Simulation summary

We ran r²SCAN+rVV10 on a shorted MIM capacitor with a wurtzite Al0.67Sc0.33N(0001) dielectric and Al(111) electrodes (8 cation planes thick, ordered alloy with zigzag chains of the rarer cation, fcc Al strained to fit the film, abrupt single-domain model, polarized from bottom to top, with one N moved from the film's outermost layer into the electrode at the top interface, one per 55 Å², neutral cell, planes counted from the interface that the polarization points away from) (remark: not checked against measurements; an electrode reconstructed) and found that its local cation–anion polar displacement normal to the interface at cation plane 7 is 0.49 Å and its local cation–anion polar displacement normal to the interface at cation plane 8 is 0.58 Å.
When a wurtzite Al0.67Sc0.33N(0001) film sandwiched between Ti-terminated TiN(111) electrodes under short-circuit conditions (8 cation planes thick, ordered alloy with zigzag chains of the rarer cation, rock-salt TiN strained to fit the film, single domain, with In in place of all the outermost cations at its top interface, polarized toward the top interface, planes counted from the interface that the polarization points away from) is calculated with r²SCAN+rVV10 (remark: not checked against measurements; the electrode is strained by up to 5.6%; an interface reacted), the local cation–anion polar displacement normal to the interface at cation plane 7 is 0.55 Å and the local cation–anion polar displacement normal to the interface at cation plane 8 is -1.68 Å.